Computed values

Crystal  Symmetry  System  Functional  Remark  Relaxation volume (charge -1, Fermi level at the valence band top) [Å³]  Relaxation volume (charge -1, Fermi level at the conduction band bottom) [Å³]  Slope of the formation energy with tensile biaxial strain in the (001) plane (charge -1, Fermi level at the valence band top) [meV/%]  Slope of the formation energy with tensile strain under uniaxial stress along [100] (charge -1, Fermi level at the valence band top, minimum over orientations) [meV/%]  Slope of the formation energy with tensile strain under uniaxial stress along [100] (charge -1, Fermi level at the valence band top, maximum over orientations) [meV/%]
wurtzite GaN  #186  gallium vacancy, ground-state configuration in each charge state  hybrid DFT (HSE06)  not checked against measurements  3.4  -2.7  -26  -9  -8